Calculations on the (110) surface of SnSiO4 (C2221) (5.3 Å film) with revPBE+D3(BJ) yield a calculated smallest direct gap of 2.684 eV.

With optB88-vdW, we obtain for the (100) surface of ZrO2 (P42/nmc) (8.9 Å film) a calculated smallest direct gap of 3.018 eV. When ZrO2 (tetragonal, P42/nmc) is measured, the smallest direct gap is 5.87 eV (film, nanostructure, 5 nm layers in Al2O3 nanolaminate, Al2O3 absorption subtracted, optical transmission and reflection).

With PBE, we obtain for rhombohedral AlGaIn3As5(11-20) surface (R3m) (slab thickness = 6.3 Å) a calculated smallest direct gap of 0.642 eV.

Calculations on the (110) surface of Rb2ClI (P4/mmm) (5.8 Å film) with revPBE+D3(BJ) yield a calculated smallest direct gap of 4.210 eV.

With r2SCAN+D3(BJ), we obtain for a sheet of ZnGeCl6 (C2) (2 layers) a calculated smallest direct gap of 3.043 eV.

Calculations on monoclinic GaIn2Sb2As(0 1 0) surface (Cm) (slab thickness = 6.7 Å) with r²SCAN yield a calculated smallest direct gap of 0.931 eV.

Calculations on monoclinic GaInO3 (C2/m) with SCAN yield a calculated smallest direct gap of 2.296 eV. When it is measured, the band gap is 3.3 eV (β-Ga2O3 type, approximate).

Calculations on hexagonal aluminum monoxycarbide(11-20) surface (P-6m2) (slab thickness = 5.2 Å) with HSE06@PBE yield a calculated smallest direct gap of 3.452 eV.